Calculated properties

Task: estimate the r2SCAN result for a (001) slab of Zr3As2 in Pnma (film 10.1 angstroms in thickness).
Answer: mean distance to the nearest neighbour 2.714 Å, distance between the film's outermost nuclei 8.837 Å and shortest distance between two atoms 2.665 Å